| crystal | space group | case | theory | result |
|---|---|---|---|---|
| SrAl5 | P6/mmm, hexagonal | (20-21) facet | r²SCAN+rVV10 | workfunction 3.39 eV |
| Ho5SbTe5 | C2/m | - | r²SCAN+rVV10 | V/N 30.5 Å3/atom |